Simulation summary

* ZnCr2SnO6 (space group No. 146), F replacing O (F_O) (site 2 of 2), sublattice concentration 1/24: r2SCAN energy of substitution 0.8 eV
* Sr2Pt3AgSn4 (space group No. 115), Ni replacing Pt (Ni_Pt) (4-fold site), sublattice concentration 1/12: PET-OMat-S (machine-learned potential) energy of substitution 1.0 eV
* GeSi11 (space group No. 146), Al replacing Ge (Al_Ge), sublattice concentration 1/4: r2SCAN (remark: doubtful) energy of substitution 0.8 eV
* L12 Fe3Pt (space group Pm-3m), Pd substituting for Pt, 1 in 8: r²SCAN+rVV10 energy of substitution 0.7 eV
* CdI2-type HfTe2, Pt replacing Hf (Pt_Hf), sublattice concentration 1/9: SOGGA (remark: doubtful: it includes the strain energy of another functional's geometry) energy of substitution 2.2 eV
* Nb2BGe (space group No. 194), Ga replacing Ge (Ga_Ge), sublattice concentration 1/8: MACE-MPA-0 (machine-learned potential) energy of substitution 0.2 eV
* permingeatite (Cu3SbSe4), Ag replacing Cu (Ag_Cu) (site 1 of 2), sublattice concentration 1/12: LDA (remark: doubtful: it includes the strain energy of another functional's geometry) energy of substitution 0.3 eV
* Hf4CN2 (space group No. 119), B replacing N (B_N) (site 1 of 2), sublattice concentration 1/10: r2SCAN energy of substitution 2.7 eV
* SnSb3 (space group No. 166), Pb replacing Sb (Pb_Sb), sublattice concentration 1/24: r²SCAN+SOC (remark: doubtful: it includes the strain energy of another functional's geometry) energy of substitution 0.3 eV
* HfTi4Mo3Si8 (space group No. 25), Ge replacing Si (Ge_Si) (site 2 of 4), sublattice concentration 1/16: PET-OMat-S (machine-learned potential) energy of substitution 0.2 eV
* Ca4PdN2 (space group No. 63), La replacing Ca (La_Ca) (4-fold site), sublattice concentration 1/16: r²SCAN+D3(BJ)-ATM energy of substitution -0.9 eV
* MgRu2Ge2 (space group No. 139), Li replacing Mg (Li_Mg), sublattice concentration 1/5: HSE06 (remark: doubtful: it includes the strain energy of another functional's geometry) energy of substitution 0.6 eV
* Ca2ZnGa3Al4 (space group No. 115), Cu replacing Ga (Cu_Ga) (4-fold site), sublattice concentration 1/12: PBEsol energy of substitution -0.1 eV
* Cd2SeTe (space group No. 156), Mg replacing Cd (Mg_Cd) (next to 1 Se and 3 Te), sublattice concentration 1/16: r²SCAN+D3(BJ)-ATM (remark: doubtful: it includes the strain energy of another functional's geometry) energy of substitution -1.1 eV
* hexagonal delafossite ScCuO2, Si replacing O (Si_O), sublattice concentration 1/16: r2SCAN energy of substitution 7.6 eV
* Mg2Cu3Zn (space group P63/mmc), Au substituting for Zn, 1 in 6: r2SCAN energy of substitution -0.1 eV